Simulation summary

Compound & Symmetry & Case & Method & Remark & Formation energy [eV] \\
\hline
Sc3PdGa5 & P31m & neutral Sc vacancy, 27-atom cell, from the pure elements & GGA-PBEsol & - & 3.33 \\
Ca3CrN3 & Cmcm & neutral point defect v_Cr, 28-atom cell, chemical potentials of the pure elements & GGA-PBEsol & - & 4.20 \\
SnGe2STe2 & P3m1 & neutral Sn vacancy, 24-atom cell, from the pure elements & HSE & doubtful: it includes the strain energy of another functional's geometry & 0.94 \\
Na2AgTlF6 & R3 & neutral point defect v_Tl, 40-atom cell, chemical potentials of the pure elements & HSE & - & 4.51 \\
Au8CuGe2 & C2/m & neutral Cu interstitial, 33-atom cell, from the pure elements & WC & doubtful: it includes the strain energy of another functional's geometry & 0.02 \\
Zr2VTe6 & - & neutral Te vacancy (next to 3 Zr) in a sheet, 27-atom cell, from the pure elements & TM & doubtful: it includes the strain energy of another functional's geometry & 2.22 \\
LaYRh4Si4 & P4/mmm & neutral Rh-on-La antisite, 40-atom cell, from the pure elements & HSE & doubtful: it includes the strain energy of another functional's geometry & 3.05 \\
Pt5Sn & C2/m & neutral point defect B_i, 36-atom cell, Pt-rich growth conditions & GGA-PBEsol & - & -0.15 \\